formula	symmetry	theory	bulk modulus B [GPa]
CdPdNiIn	F$\bar{4}$3m, No. 216	PBEsol	138